{"compound": "carbon on oxygen's site with extra hydrogen near the interface of amorphous SiO2 on amorphous InGaZnO4, model 2", "system": "distance from interface 1 into the amorphous InGaZnO4: 3.7 Å", "method": "HISS", "remark": "one site in one model; the glass itself may hold the carrier; the passivant doesn't stay bonded at the defect; includes a wider rearrangement of the stack; an unsure charge correction; its depth differs with its charge; the same calculation in HSE06 missed its lab check", "thermodynamic transition level ε(+7/-1) relative to the valence band maximum of amorphous InGaZnO4 [eV]": 3.14}
{"compound": "interstitial Cl near the interface of amorphous Al2O3 on amorphous InGaZnO4", "system": "0.9 Å into the amorphous InGaZnO4 from interface 1, bonded to 1 Ga + 1 Zn at charge +1, bonded to 1 Ga + 1 Zn at charge -1", "method": "hybrid DFT (HSE06)", "remark": "one site in one model; a metastable level; the glass itself may hold the carrier; includes a wider rearrangement of the stack; involves a charge at which the stack's own anions bond to each other; the defect moves or rebonds away from this site; this method missed its lab check", "thermodynamic transition level ε(+1/0) relative to the valence band maximum of amorphous InGaZnO4 [eV]": 1.68, "E_CBM(a-InGaZnO4) − ε(+1/0) [eV]": 0.94, "thermodynamic transition level ε(+1/0) relative to the valence band maximum of amorphous Al2O3 [eV]": 1.28, "E_CBM(a-Al2O3) − ε(+1/0) [eV]": 4.15}